First-principles data

| Compound | Symmetry | System | Functional | Calculated smallest direct gap [eV] |
|---|---|---|---|---|
| Sr₂Sc₂O₅ | P4/mmm | under uniaxial strain of -3% in the [100] direction | vdW-DF2 | 2.093 |
| Bi₂Ge₃O₉ | P6₃/m | ε_biax = -3.6% in the (11-20) plane, all other strains zero | LAK | 3.854 |